Formula; Space group; Method; Result
RuCoSb3As; No. 12; r²SCAN; "D_calc 8.47 g/cm3; formation energy with respect to competing phases 47 meV atom⁻¹; atomization energy per atom 3.79 eV per atom"
Y2Be2SiO7; P-421m; G0W0 with the Bethe-Salpeter equation (from r²SCAN); "calculated Eg^opt (G0W0+BSE) 7.20 eV; G0W0-BSE energy of the first direct exciton 7.23 eV; calculated exciton binding energy Eb accounted for in the optical band gap 0.81 eV"
MoTcFeB2; Cmmm; r²SCAN; "maximum on-site magnetic moment 2.72 Bohr magnetons; volume magnetization μ0M 0.00 T; magnitude of the spin polarization at the Fermi level 0.0 %; energy advantage of parallel spin alignment over the best alternative arrangement -144 meV per magnetic atom"
FeRbO3; No. 194; r²SCAN+U; calculated Eg (direct) 1.37 eV